Simulation summary

## magnesium oxide (MgO) [Fm3̄m], N-on-O substitution, charge +2, spin 1/2, about C2v symmetry, nucleus: Mg with 6 O at 2.04 to 2.29 Å, 3.06 Å from the atom with the most spin, mean of 2 alike
r2SCAN on HSE06 geometries results
remark: this charge is never the stable one; the isotropic part lacks core polarization
isotropic HFCC of magnesium-25: -1.67 MHz
b(²⁵Mg) = (A∥ − a)/2: -0.34 MHz

## alpha-quartz silica, pair made of a B-on-Si substitution and a Mg-on-Si substitution, charge 0, spin 1/2, about C1 symmetry, nucleus: Mg with 4 O at 1.82 to 2.25 Å, part of the defect, 2.12 Å from the atom with the most spin
PBEsol on HSE06 geometries results
remark: the isotropic part lacks core polarization
isotropic HFCC of magnesium-25: 2.00 MHz
b(²⁵Mg) = (A∥ − a)/2: -0.24 MHz

## 4H-silicon carbide [P6₃mc], Mg-on-Si substitution, 4H polytype, charge -1, spin 1/2, on the quasi-cubic site of Si, about Cs symmetry, nucleus: Mg with 4 C at 2.06 to 2.18 Å, part of the defect, 2.18 Å from the atom with the most spin
PBEsol on HSE06 geometries results
remark: a mean over unlike nuclei or directions; the isotropic part lacks core polarization
isotropic HFCC of magnesium-25: 2.49 MHz
b(²⁵Mg) = (A∥ − a)/2: -2.28 MHz

## rutile SnO2 [P42/mnm], Mg on Sn's site, charge +1, spin 3/2, about Cs symmetry, nucleus: Mg with 6 O at 1.96 to 2.22 Å, part of the defect, 2.18 Å from the atom with the most spin
r2SCAN on HSE06 geometries results
remark: a lower, rearranged state exists; the ground state is unsure; the isotropic part lacks core polarization
isotropic HFCC of magnesium-25: 1.65 MHz
b(²⁵Mg) = (A∥ − a)/2: 0.04 MHz

## corundum (alumina), pair made of a Mg-on-Al substitution and an interstitial H atom, charge -1, spin 1/2, about C3 symmetry, nucleus: Mg with 1 H at 1.90 Å and 6 O at 1.99 to 2.07 Å, part of the defect, 1.9 Å from the atom with the most spin
HSE06 results
remark: this charge is never the stable one; the isotropic part lacks core polarization
isotropic HFCC of magnesium-25: 1.96 MHz
b(²⁵Mg) = (A∥ − a)/2: -1.02 MHz

## anatase TiO2 [I41/amd], Mg on Ti's site, charge -1, spin 1/2, about C2v symmetry, nucleus: Mg with 6 O at 2.01 to 2.18 Å, part of the defect, 2.18 Å from the atom with the most spin
PBEsol on HSE06 geometries results
remark: this charge is never the stable one; the isotropic part lacks core polarization
isotropic HFCC of magnesium-25: 1.48 MHz
b(²⁵Mg) = (A∥ − a)/2: -0.22 MHz

## diamond cubic silicon, substitutional Mg dopant, charge +1, spin 3/2, about Td symmetry, nucleus: Mg with 4 Si at 2.59 to 2.62 Å, part of the defect and with the most spin
PBEsol on HSE06 geometries results
remark: a mean over unlike nuclei or directions; the isotropic part lacks core polarization
isotropic HFCC of magnesium-25: 0.09 MHz
b(²⁵Mg) = (A∥ − a)/2: 0.00 MHz

## monoclinic zirconia [P2₁/c], Mg-on-Zr substitution, charge -1, spin 1/2, about C1 symmetry, nucleus: Mg with 6 O at 2.02 to 2.23 Å, part of the defect, 2.18 Å from the atom with the most spin
DD-PBE0 on HSE06 geometries results
remark: this charge is never the stable one; the isotropic part lacks core polarization
isotropic HFCC of magnesium-25: 1.97 MHz
b(²⁵Mg) = (A∥ − a)/2: -0.25 MHz